Computed values

compound & system & functional & remark & result \\
\hline
initially bare α-Al2O3(1-102), after replacing 4.1 O per nm² by S & reaction O(surface) + H2S(g) → S(surface) + H2O(g), A = 1.22 nm² per surface cell & rev-vdW-DF2//r²SCAN+rVV10 & not checked against measurements & coverage-averaged reaction energy, 0 → this coverage 0.66 eV; average reaction energy from 1.6 per nm² to this coverage 0.69 eV \\
H-terminated Ge(111) (one H per top Ge atom) with 4.8 H per nm² replaced by Cl & reaction H(surface) + HCl(g) → Cl(surface) + H2(g), A = 1.25 nm² per surface cell & rev-vdW-DF2//r²SCAN+rVV10 & r2SCAN+rVV10 missed its lab check on metals & coverage-averaged reaction energy, 0 → this coverage -0.69 eV; average reaction energy from 2.4 per nm² to this coverage -0.63 eV \\
(10-10) face of GaN, capped with one F per top-layer Ga and one H per top-layer N, after adsorbing 2.0 HF per nm² & reaction HF(g) → HF(surface, split or whole), A = 0.99 nm² per surface cell & r²SCAN+rVV10 & not checked against measurements & coverage-averaged reaction energy, 0 → this coverage -0.62 eV; average reaction energy from 1.0 per nm² to this coverage -0.63 eV \\
initially bare monoclinic WO3(001), after replacing 3.7 O per nm² by S & reaction O(surface) + 1/2 S2(g) → S(surface) + 1/2 O2(g), 1.08 nm² cell & RPBE//r²SCAN+rVV10 & not checked against measurements & coverage-averaged reaction energy, 0 → this coverage 1.80 eV \\
initially bare Ag(100), after adsorbing 24.1 O per nm² & reaction H2O(g) → O(surface) + H2(g), 1.33 nm² cell & rev-vdW-DF2//r²SCAN+rVV10 & r2SCAN+rVV10 missed its lab check; a rebuilt layer, which a real surface needn't reach; the slab may be too thin & coverage-averaged reaction energy, 0 → this coverage 2.03 eV \\
Au(111) surface carrying 6.9 adsorbed oxygen atoms per nm², with no termination before adsorption & reaction O(g) → O(surface), A = 0.87 nm² per surface cell & rev-vdW-DF2//r²SCAN+rVV10 & r2SCAN+rVV10 missed its lab check; a rebuilt layer, which a real surface needn't reach & coverage-averaged reaction energy, 0 → this coverage -3.25 eV \\
ZrN(100) slab, initially bare, with O surface coverage of 4.8 atoms per square nanometre & reaction 1/2 O2(g) → O(surface), A = 0.84 nm² per surface cell & RPBE//r²SCAN+rVV10 & not checked against measurements; a rebuilt layer, which a real surface needn't reach & coverage-averaged reaction energy, 0 → this coverage -3.74 eV; average reaction energy from 2.4 per nm² to this coverage -4.39 eV \\
previously adsorbate-free (110) face of rutile-structure GeO$_{2}$ in which 2 chlorine atoms take the place of each of 5.6 oxygen atoms per nm² & reaction O(surface) + Cl2(g) → 2 Cl(surface) + 1/2 O2(g), A = 1.07 nm² per surface cell & rev-vdW-DF2//r²SCAN+rVV10 & not checked against measurements; a rebuilt layer, which a real surface needn't reach; sensitive to the slab's thickness & coverage-averaged reaction energy, 0 → this coverage 0.06 eV \\
rearranged form of bare C54-TiSi2(001), after adsorbing 30.6 F per nm² & reaction F(g) → F(surface), 1.57 nm² cell & r²SCAN+rVV10 & not checked against measurements; a rebuilt layer, which a real surface needn't reach & coverage-averaged reaction energy, 0 → this coverage -5.11 eV \\
Ru(10-10) surface carrying 8.7 adsorbed sulfur atoms per nm², with no termination before adsorption & reaction S(g) → S(surface), A = 0.92 nm² per surface cell & r²SCAN+rVV10 & this method missed its lab check; r2SCAN+rVV10's magnetism here may be an artefact & coverage-averaged reaction energy, 0 → this coverage -5.87 eV \\
4H-SiC(11-20) with 7.5 Br per nm² adsorbed onto the initially bare surface & reaction HBr(g) → Br(surface) + 1/2 H2(g), A = 1.07 nm² per surface cell & r²SCAN+rVV10 & this method missed its lab check on metals & coverage-averaged reaction energy, 0 → this coverage -1.38 eV \\
HfN(100) slab, initially bare, with F surface coverage of 7.4 atoms per square nanometre & reaction F(g) → F(surface), A = 0.81 nm² per surface cell & RPBE//r²SCAN+rVV10 & not checked against measurements; r2SCAN+rVV10's magnetism here may be an artefact & coverage-averaged reaction energy, 0 → this coverage -5.73 eV \\
initially bare Ir(100), after adsorbing 13.6 O per nm² & reaction H2O(g) → O(surface) + H2(g), 1.18 nm² cell & r²SCAN+rVV10 & this method missed its lab check & coverage-averaged reaction energy, 0 → this coverage 0.71 eV \\
initially bare CoSi2(111), ending in a Si-Co-Si trilayer, after adsorbing 0.9 N per nm² & reaction N(g) → N(surface), 1.10 nm² cell & r²SCAN+rVV10 & not checked against measurements; a rebuilt layer, which a real surface needn't reach; r2SCAN+rVV10's magnetism here may be an artefact & coverage-averaged reaction energy, 0 → this coverage -4.79 eV \\
bare tetragonal SrTiO$_{3}$(001), SrO-ended, after 7.4 O per nm² were each replaced by 2 F & reaction O(surface) + 2 HF(g) → 2 F(surface) + H2O(g), A = 1.21 nm² per surface cell & RPBE//r²SCAN+rVV10 & not checked against measurements; a rebuilt layer, which a real surface needn't reach & coverage-averaged reaction energy, 0 → this coverage -2.30 eV; average reaction energy from 5.0 per nm² to this coverage -1.85 eV \\
Nb(110) surface carrying 6.5 adsorbed oxygen atoms per nm², with no termination before adsorption & reaction 1/2 O2(g) → O(surface), A = 0.92 nm² per surface cell & r²SCAN+rVV10 & this method missed its lab check & coverage-averaged reaction energy, 0 → this coverage -5.18 eV; average reaction energy from 4.3 per nm² to this coverage -5.06 eV \\
Si(111)–OH (one OH per topmost Si) after F substitution at 5.2 sites per nm² & reaction OH(surface) + HF(g) → F(surface) + H2O(g), A = 1.15 nm² per surface cell & rev-vdW-DF2//r²SCAN+rVV10 & r2SCAN+rVV10 missed its lab check on metals & coverage-averaged reaction energy, 0 → this coverage -0.29 eV; average reaction energy from 2.6 per nm² to this coverage -0.28 eV \\
Pd(111) surface carrying 11.4 adsorbed bromine atoms per nm², with no termination before adsorption & reaction 1/2 Br2(g) → Br(surface), A = 0.79 nm² per surface cell & RPBE//r²SCAN+rVV10 & r2SCAN+rVV10 missed its lab check; a rebuilt layer, which a real surface needn't reach; its electronic state is in doubt; r2SCAN+rVV10's magnetism here may be an artefact & coverage-averaged reaction energy, 0 → this coverage -0.63 eV; average reaction energy from 7.6 per nm² to this coverage -0.33 eV \\
Mo(100) surface carrying 7.6 adsorbed bromine atoms per nm², with no termination before adsorption & reaction Br(g) → Br(surface), A = 0.79 nm² per surface cell & r²SCAN+rVV10 & this method missed its lab check; r2SCAN+rVV10's magnetism here may be an artefact & coverage-averaged reaction energy, 0 → this coverage -4.20 eV \\
fluorinated anatase TiO$_{2}$(001) with 4.7 terminal F per nm², after adsorption of 1.6 HF per nm² & reaction HF(g) → HF(surface, split or whole), A = 1.28 nm² per surface cell & HSE06//r²SCAN+rVV10 & not checked against measurements; a rebuilt layer, which a real surface needn't reach & coverage-averaged reaction energy, 0 → this coverage -1.01 eV; average reaction energy from 0.8 per nm² to this coverage -1.33 eV \\
Si0.5Ge0.5(100)-(2×1), with one H on each dimer atom, after adsorbing 6.5 O per nm² & reaction H2O(g) → O(surface) + H2(g), 1.23 nm² cell & RPBE//r²SCAN+rVV10 & r2SCAN+rVV10 missed its lab check on metals; a rebuilt layer, which a real surface needn't reach; one random arrangement of the alloy & coverage-averaged reaction energy, 0 → this coverage -1.00 eV \\
initially bare Cu2O(111), after replacing 4.8 O per nm² by 2 Cl each & reaction O(surface) + 2 HCl(g) → 2 Cl(surface) + H2O(g), 1.24 nm² cell & RPBE//r²SCAN+rVV10 & not checked against measurements; a rebuilt layer, which a real surface needn't reach & coverage-averaged reaction energy, 0 → this coverage -1.74 eV; average reaction energy from 2.4 per nm² to this coverage -1.38 eV \\
InP(110) slab, initially bare, with I surface coverage of 4.1 atoms per square nanometre & reaction I(g) → I(surface), A = 1.47 nm² per surface cell & RPBE//r²SCAN+rVV10 & r2SCAN+rVV10 missed its lab check on metals; a rebuilt layer, which a real surface needn't reach & coverage-averaged reaction energy, 0 → this coverage -1.90 eV \\
initially bare rutile SnO2(110), after replacing 4.7 O per nm² by S & reaction O(surface) + H2S(g) → S(surface) + H2O(g), A = 1.29 nm² per surface cell & RPBE//r²SCAN+rVV10 & not checked against measurements; sensitive to the slab's thickness & coverage-averaged reaction energy, 0 → this coverage -0.37 eV; average reaction energy from 3.1 per nm² to this coverage -0.30 eV \\
initially clean cubic TaN(100) after adsorption of 20.8 F atoms per nm² & reaction F(g) → F(surface), A = 0.77 nm² per surface cell & rev-vdW-DF2//r²SCAN+rVV10 & not checked against measurements; a rebuilt layer, which a real surface needn't reach; r2SCAN+rVV10's magnetism here may be an artefact; the slab may be too thin; the starting surface has a lower form & coverage-averaged reaction energy, 0 → this coverage -5.48 eV \\
W(110), with half a layer of O in threefold hollows (2×1), after adsorbing 3.5 F per nm² & reaction F(g) → F(surface), 1.13 nm² cell & rev-vdW-DF2//r²SCAN+rVV10 & r2SCAN+rVV10 missed its lab check & coverage-averaged reaction energy, 0 → this coverage -4.93 eV \\
(111) surface of cubic bixbyite Y$_{2}$O$_{3}$, initially clean, following adsorption of 0.5 HBr nm⁻² & reaction HBr(g) → HBr(surface, split or whole), A = 1.94 nm² per surface cell & HSE06//r²SCAN+rVV10 & not checked against measurements & coverage-averaged reaction energy, 0 → this coverage -3.36 eV \\
initially bare Rh(111), after adsorbing 5.4 S per nm² & reaction H2S(g) → S(surface) + H2(g), 0.75 nm² cell & rev-vdW-DF2//r²SCAN+rVV10 & r2SCAN+rVV10 missed its lab check; r2SCAN+rVV10's magnetism here may be an artefact & coverage-averaged reaction energy, 0 → this coverage -2.28 eV \\
Cu(100) surface carrying 11.8 adsorbed fluorine atoms per nm², with no termination before adsorption & reaction HF(g) → F(surface) + 1/2 H2(g), A = 1.01 nm² per surface cell & rev-vdW-DF2//r²SCAN+rVV10 & r2SCAN+rVV10 missed its lab check; a rebuilt layer, which a real surface needn't reach & coverage-averaged reaction energy, 0 → this coverage -0.03 eV \\
rearranged form of bare monoclinic ZrO2(001), after replacing 5.6 O per nm² by S & reaction O(surface) + 1/2 S2(g) → S(surface) + 1/2 O2(g), A = 1.07 nm² per surface cell & RPBE//r²SCAN+rVV10 & not checked against measurements; a rebuilt layer, which a real surface needn't reach & coverage-averaged reaction energy, 0 → this coverage 1.73 eV \\
AlN(0001) with 0.75 ML F (relative to top-layer Al) and 4.0 HF nm⁻² adsorbed & reaction HF(g) → HF(surface, split or whole), A = 1.00 nm² per surface cell & HSE06//r²SCAN+rVV10 & not checked against measurements; a rebuilt layer, which a real surface needn't reach; the polar slab has an unscreened field & coverage-averaged reaction energy, 0 → this coverage -2.05 eV; average reaction energy from 2.0 per nm² to this coverage -2.27 eV \\
initially clean β-Si$_{3}$N$_{4}$(10-10) with 1.5 N/nm² replaced by Br (3 Br per N) & reaction N(surface) + 3/2 Br2(g) → 3 Br(surface) + 1/2 N2(g), A = 1.32 nm² per surface cell & r²SCAN+rVV10 & not checked against measurements; a rebuilt layer, which a real surface needn't reach & coverage-averaged reaction energy, 0 → this coverage -6.09 eV \\